DFT results

Task: estimate the PBE result for the ordered Mg0.6Cd0.4O(010) surface (Immm) (8.9 Å film).
Answer: conduction band minimum below the vacuum level 3.36 eV

Task: estimate the PBEsol result for the ordered Cd0.5Zn0.5Se0.5Te0.5(11-20) surface (R3m) (8.6 Å film).
Answer: conduction band minimum below the vacuum level 3.99 eV

Task: estimate the LDA result for the yttrium oxide chloride(101) surface (P4/nmm) (9.9 Å film).
Answer: conduction band minimum below the vacuum level 2.46 eV

Task: estimate the HSEsol result for the calcium dichloride(110) surface (Fm-3m) (11.7 Å film).
Answer: conduction band minimum below the vacuum level 1.36 eV

Q: What does PBE give for the (0001) surface of GaAlO3 (R-3) (13.4 Å film)?
A: The conduction band minimum below the vacuum level is 3.03 eV.

Task: estimate the LDA result for the ordered AlIn0.5Ga0.5O3(10-10) surface (P-3m1) (5.4 Å film).
Answer: conduction band minimum below the vacuum level 4.80 eV

Task: estimate the SCAN result for a (001)-oriented slab of aluminum orthotantalate (about 10 Å thick).
Answer: conduction band minimum below the vacuum level 3.73 eV

Task: estimate the PBE result for a sheet of TiCrBr5Cl.
Answer: conduction band minimum below the vacuum level 4.82 eV

In experiments on AlAs (F-43m), the electron affinity is 3.5 eV (300 K).
Task: estimate the PBE result for the cubic aluminium arsenide(110) surface (18.2 Å film).
Answer: conduction band minimum below the vacuum level 4.34 eV

Q: What does PBEsol give for a sheet of InGaS2 (remark: doubtful)?
A: The conduction band minimum below the vacuum level is 4.52 eV.

When CuInSe2 (chalcopyrite, I-42d) is measured, the electron affinity is 4.58 eV (300 K).
Task: estimate the PBE result for the chalcopyrite copper indium selenide(110) surface (I-42d) (6.1 Å film).
Answer: conduction band minimum below the vacuum level 4.46 eV

Q: What does PBEsol give for the Mg2OsH6(111) surface (Fm-3m) (7.6 Å film)?
A: The conduction band minimum below the vacuum level is 2.02 eV.

Q: What does PBEsol give for the CdGa4As4S(11-20) surface (R3m) (4.0 Å film)?
A: The conduction band minimum below the vacuum level is 3.65 eV.

Q: What does PBE give for the ordered Ga0.2Al0.8P0.2As0.8(11-20) surface (R3m) (4.0 Å film)?
A: The conduction band minimum below the vacuum level is 3.70 eV.

Task: estimate the r²SCAN result for the Ge2BiSbTe5(010) surface (Cm) (12.1 Å film).
Answer: conduction band minimum below the vacuum level 3.98 eV

Task: estimate the PBE+D3 result for the orthorhombic magnesium germanium nitride(010) surface (13.3 Å film).
Answer: conduction band minimum below the vacuum level 3.01 eV

Experimentally, AlN (wurtzite, P63mc) has an electron affinity of 1.9 eV (298 K).
Task: estimate the SCAN result for the aluminium nitride(110) surface (Fm-3m) (5.7 Å film).
Answer: conduction band minimum below the vacuum level 3.59 eV

Q: What does PBEsol give for a sheet of Pt2TeSSe2 (remark: doubtful)?
A: The conduction band minimum below the vacuum level is 4.23 eV.

Q: What does PBE+D3(BJ) give for a 2D sheet of TiSnS4 (P2/m) (1 layer)?
A: The conduction band minimum below the vacuum level is 6.31 eV.

Task: estimate the optB88-vdW result for the (010) surface of In2Ga2AlP5 (Imm2) (6.0 Å film).
Answer: conduction band minimum below the vacuum level 4.99 eV

As measured, the (110) surface of GaSb (F-43m) has an electron affinity of 4.06 eV (single crystal, (110) face, photoelectric threshold minus gap).
Q: What does HSE06 give for the (110) surface of zinc-blende GaSb (F-43m) (6.5 Å film)?
A: The conduction band minimum below the vacuum level is 4.31 eV.

Task: estimate the HSE06 result for a (001)-oriented slab of tin(IV) oxide (about 8 Å thick).
Answer: conduction band minimum below the vacuum level 5.71 eV

Q: What does PBEsol give for the (001) surface of GdGaO3 (C2/m) (11.6 Å film)?
A: The conduction band minimum below the vacuum level is 4.78 eV.

Task: estimate the PBE+D3(BJ) result for a 2D sheet of ZrSnS4 (P2/m) (3 layers).
Answer: conduction band minimum below the vacuum level 6.37 eV

Q: What does PBEsol give for the ordered Sn0.5Si0.5C(11-20) surface (R3m) (6.6 Å film)?
A: The conduction band minimum below the vacuum level is 4.61 eV.

Task: estimate the PBE result for the zinc blende Si0.5Ge0.5(110) surface (9.9 Å film, hydrogen-capped).
Answer: conduction band minimum below the vacuum level 3.44 eV

Q: What does HSE06 give for a 2D sheet of Sn3PbO4 (remark: doubtful)?
A: The conduction band minimum below the vacuum level is 2.45 eV.

Q: What does LAK give for the ordered Sc0.5In0.5N(001) surface (I41/amd) (4.5 Å film)?
A: The conduction band minimum below the vacuum level is 3.48 eV.

Task: estimate the AM05 result for the germanium(101) surface (I4/mmm) (10.3 Å film, hydrogen-capped).
Answer: conduction band minimum below the vacuum level 3.48 eV

As measured, AgCl (Fm-3m) has an electron affinity of 3 eV.
Task: estimate the rSCAN result for the (10-10) surface of AgCl (P63mc) (14.6 Å film).
Answer: conduction band minimum below the vacuum level 4.86 eV

Task: estimate the r²SCAN result for the TaSi3C4(11-20) surface (P3m1) (6.3 Å film).
Answer: conduction band minimum below the vacuum level 3.97 eV

Q: What does LDA give for a 2D sheet of rhombohedral tungsten(IV) sulfide (1 layer)?
A: The conduction band minimum below the vacuum level is 4.04 eV.